DFT results

CrVO4-type O4PTi [Cmcm, No. 63] | r2SCAN+U | volumetric mass density 3.50 g/cm3 | ΔE vs. competing phases -46 meV/atom
CeMnO3 perovskite [Pnma, No. 62] | GGA-PBE | volumetric mass density 6.59 g/cm3 | ΔE vs. competing phases 60 meV/atom | cohesive energy 6.09 eV/atom | density of states at the Fermi energy 0.95 per eV per atom
CsN5 [I4cm] | r²SCAN | volumetric mass density 3.15 g/cm3 | ΔE vs. competing phases 120 meV/atom | cohesive energy 4.11 eV/atom
LuRbSe2 [R-3m, No. 166] | GGA-PBE | volumetric mass density 5.78 g/cm3 | ΔE vs. competing phases -152 meV/atom | cohesive energy 4.23 eV/atom
M-O4TaY | r²SCAN | volumetric mass density 7.54 g/cm3 | ΔE vs. competing phases -62 meV/atom | cohesive energy 7.47 eV/atom [measured: O4TaY (phase not stated): density = 7.5 g/cm³ (Nb-activated phosphor)]
B2PrRu3 [P6/mmm, No. 191] | GGA-PBE | volumetric mass density 9.42 g/cm3 | ΔE vs. competing phases 33 meV/atom | density of states at the Fermi energy 0.63 per eV per atom
BeNaP [P-6m2, No. 187] | r2SCAN+rVV10 | volumetric mass density 2.03 g/cm3 | ΔE vs. competing phases 24 meV/atom | cohesive energy 3.41 eV/atom
BaSc2Se6Zr [P312, No. 149] | r2SCAN+rVV10 | volumetric mass density 4.38 g/cm3 | ΔE vs. competing phases 32 meV/atom | cohesive energy 5.22 eV/atom
MgN2Zn2 [P-3m1, No. 164] | r²SCAN | volumetric mass density 5.60 g/cm3 | cohesive energy 3.17 eV/atom
BFeNb [I41/amd, No. 141] | r²SCAN | volumetric mass density 7.63 g/cm3 | ΔE vs. competing phases 65 meV/atom | cohesive energy 6.26 eV/atom | density of states at the Fermi energy 0.34 per eV per atom
fluorite-type In2Pt | r²SCAN | volumetric mass density 10.74 g/cm3 | ΔE vs. competing phases -50 meV/atom | cohesive energy 4.10 eV/atom | density of states at the Fermi energy 0.37 per eV per atom [measured: density = 10.94 g/cm³ (damiaoite, given as specific gravity)]
CoSSeZn [I212121, No. 24] | r²SCAN | volumetric mass density 4.80 g/cm3 | ΔE vs. competing phases 37 meV/atom | cohesive energy 3.56 eV/atom
BiF6Li [R-3, No. 148] | r2SCAN+rVV10 | volumetric mass density 5.45 g/cm3 | ΔE vs. competing phases -107 meV/atom | cohesive energy 3.58 eV/atom
AsBiCoO6 [C2, No. 5] | r²SCAN | volumetric mass density 7.04 g/cm3 | ΔE vs. competing phases 25 meV/atom | cohesive energy 4.29 eV/atom
Zr3Rh2IrBi3 [Imm2] | r2SCAN+D4 | volumetric mass density 10.95 g/cm3 | ΔE vs. competing phases 0 meV/atom
Ba3Sb2Te2Zn2 [R-3m, No. 166] | r2SCAN+rVV10 | volumetric mass density 5.53 g/cm3 | cohesive energy 3.55 eV/atom | density of states at the Fermi energy 0.016 per eV per atom
Be2LaRh2 [I4/mmm, No. 139] | r²SCAN | volumetric mass density 7.60 g/cm3 | cohesive energy 5.02 eV/atom | density of states at the Fermi energy 0.36 per eV per atom
GeLuPt [Pnma, No. 62] | r²SCAN | volumetric mass density 13.24 g/cm3 | ΔE vs. competing phases -81 meV/atom | cohesive energy 5.81 eV/atom | density of states at the Fermi energy 0.34 per eV per atom
La3Ga4Cl [I4/mcm] | r²SCAN | volumetric mass density 6.33 g/cm3 | ΔE vs. competing phases -32 meV/atom | cohesive energy 4.21 eV/atom | density of states at the Fermi energy 0.30 per eV per atom
CuN2O6 [C2/c, No. 15] | r²SCAN | volumetric mass density 2.34 g/cm3 | ΔE vs. competing phases 30 meV/atom | cohesive energy 3.73 eV/atom
C2SbH7 [Pmn21] | r2SCAN+D4 | volumetric mass density 2.02 g/cm3 | ΔE vs. competing phases 185 meV/atom
CdK3Tl12 [Fm-3, No. 202] | r2SCAN+rVV10 | volumetric mass density 8.77 g/cm3 | cohesive energy 2.05 eV/atom | density of states at the Fermi energy 0.578 per eV per atom
CdNa2S2 [P21/c, No. 14] | r²SCAN | volumetric mass density 3.16 g/cm3 | ΔE vs. competing phases 22 meV/atom | cohesive energy 2.92 eV/atom
As2Na2SSe3 [P1, No. 1] | r²SCAN | volumetric mass density 3.72 g/cm3 | ΔE vs. competing phases 9 meV/atom | cohesive energy 2.97 eV/atom